Calculated properties

compound & symmetry & case & theory & remark & result & experiment \\
\hline
hexagonal Hf5 N6 Zr1(10$\bar{1}$0) & P$\bar{6}$2m, no. 189 & 14.2 Å film & PBE & - & density of electronic states g(E) within roughly 0.2 eV on either side of the Fermi level 0.455 states/eV per atom & - \\
trigonal Co1 Cu1(10$\bar{1}$0) & P$\bar{3}$m1, no. 164 & 4.4 Å film & PBE & - & net magnetic moment μ 0.88 μB/atom & - \\
trigonal C3 Hf1 Ti2 & P$\bar{3}$m1, no. 164 & Zr$_\text{Hf}$ defect, 1 in 4 & TPSS & doubtful: it includes the strain energy of another functional's geometry & ΔE$_{sub}$ 0.27 eV & - \\
hexagonal Co2 Rh3 Ru7 & P$\bar{6}$2m, no. 189 & - & SevenNet-0 (machine-learned potential) & - & V/N 13.6 Å3/atom & - \\
BeCd4Se2Te3 & Cm & - & PET-OMAD-S (machine-learned potential) & without LO-TO splitting & highest phonon wavenumber at q = 0 (without LO–TO splitting) 472 1/cm & - \\
MnP-type NiSi(001) & - & 11.0 Å film & PBE & - & electron work function 4.25 eV & NiSi (Pnma): work function = 4.7 eV \\
trigonal ordered Ga$_{0.5}$Al$_{2.5}$N$_{2}$As & P3m1, no. 156 & V$_\text{N}$ (q = 0) defect (site 3 of 4), 36-atom cell, from the pure elements & PET-OMat-S (machine-learned potential) & - & formation energy 2.34 eV & - \\
InGaAlAs3 & P3m1 & - & HSE06@PBE & - & computed band gap 0.89 eV & - \\
Pt & Fm-3m & (001) surface, 6.0 Å film & rVV10 & - & electron work function 5.91 eV & Pt (Fm-3m): work function = 5.32 eV (Richardson plot, thermionic emission) \\
C & Fmmm & N substituting for C, 1 in 48 & LDA & - & computed energy of the lowest unoccupied state relative to the highest occupied state 0.000 eV & - \\
TiPd2Zn & P4/mmm & - & PBE & doubtful: it includes the strain energy of another functional's geometry & enthalpy of formation -0.56 eV atom⁻¹ & - \\
GaAlO3 & R3c & (11-20) surface, 9.8 Å film & HSE06@PBE & - & valence band maximum below the vacuum level 8.40 eV & - \\
hexagonal Ga1 Ru3 & P6$_{3}$/mmc, no. 194 & - & BLYP & doubtful: it includes the strain energy of another functional's geometry & enthalpy of formation 0.15 eV atom⁻¹ & - \\
NaAlSi & - & (100) film, about 8 Å thick, with Sn for the outermost Al & r²SCAN+D3(BJ) & doubtful & density of electronic states g(E) within roughly 0.2 eV on either side of the Fermi level 0.150 states/eV per atom & - \\
dhcp Pd & - & - & PBE & - & density of electronic states g(E) within roughly 0.2 eV on either side of the Fermi level 2.317 states/eV per atom; ⟨v$_{F}$⟩ 2.127 10⁵ m/s & - \\
Br1 Cr1 S1 & - & 2D sheet & PBE & - & valence band maximum below the vacuum level 5.87 eV & - \\